Calculated properties

Pt5AgSi (#123) by r2SCAN -> density of states within about 0.4 eV of the Fermi level 0.683 states/eV per atom
ScMo3Fe8 (#156) by LDA (remark: doubtful) -> density of states within about 0.4 eV of the Fermi level 1.481 states/eV per atom, spin polarisation near the Fermi level -1.62 %, largest spin moment on one atom 1.373 μB
CdHg4Se4Te (I-4m2), (100) surface, 8.8 Å film by r2SCAN -> mean distance to the nearest neighbour 2.629 Å, distance between the film's outermost nuclei 7.381 Å, shortest distance between two atoms 2.589 Å
HfZrRuSi2 (C2/m) by r2SCAN -> formation energy -0.96 eV per atom
Rb2Pt3Se4 (#69), substitutional potassium on the rubidium site, 1 out of 8 by PBEsol -> substitution energy 0.11 eV
Nb2Si3C5 (#156), neutral carbon vacancy (site 1 of 5), relative to the pure elements, supercell of 40 atoms by LDA (remark: doubtful: it includes the strain energy of another functional's geometry) -> formation energy 1.84 eV
MgY2O4 (#74), substitutional hafnium on the yttrium site (6-fold site), 1 out of 8 by AM05 (remark: doubtful) -> net spin moment of the cell 0.149 μB, largest spin moment on one atom 0.035 μB
ZrGe2O6, (10-11)-oriented slab, ~12 Å thick, indexed on the ordered crystal's axes by HSEsol+SOC -> theoretical smallest direct gap 4.970 eV